DFT results

formula; symmetry; case; functional; result
LiMnTiO4; Imma, #74; gap: HSE06, wavelength: 589, thickness: 50; r2SCAN+U with independent particles and HSE06's gap; "variation of the optical absorption onset with polarisation 0.04 eV; abs. coeff. (589 nm) 0.00 per μm; theoretical maximum solar cell efficiency for a film 50 nm thick 3.5 %; ε_∞ (IPA) 4.51"
popovite (Cu5O2(AsO4)2); -; -; r2SCAN+U with independent particles and r2SCAN+U's gap; "variation of the optical absorption onset with polarisation 0.08 eV; ε_∞ (IPA) 4.53; abs. coeff. (589 nm) 2.65 per μm; theoretical maximum solar cell efficiency for a film 50 nm thick 9.9 %"
K2NaTlO3; P21/c, #14; gap: HSE06, wavelength: 250, thickness: 500; r2SCAN with independent particles and HSE06's gap; "variation of the optical absorption onset with polarisation 0.13 eV; abs. coeff. (250 nm) 31.80 per μm; theoretical maximum solar cell efficiency for a film 500 nm thick 8.7 %; ε_∞ (IPA) 3.39"
Tl2SnTeSe4; I4/mcm; -; r2SCAN+rVV10 with independent particles and HSE06's gap; "variation of the optical absorption onset with polarisation 0.54 eV; ε_∞ (IPA) 12.32; theoretical maximum solar cell efficiency for a film 500 nm thick 19.6 %; abs. coeff. (589 nm) 20.95 per μm"
V4O7; P-1, #2; gap: HSE06, wavelength: 589, thickness: 100; r2SCAN+U with independent particles and HSE06's gap; "variation of the optical absorption onset with polarisation 0.13 eV; abs. coeff. (589 nm) 20.09 per μm; theoretical maximum solar cell efficiency for a film 100 nm thick 23.8 %; ε_∞ (IPA) 7.71"